Task: estimate the HSE result for the point defect Pb$_{\mathrm{In}}$ in rhombohedral SrAu$_2$In (space group R$\bar{3}$m) (1/8 substitution).
Answer: density of states within about 0.4 eV of the Fermi energy 0.396 states/eV per atom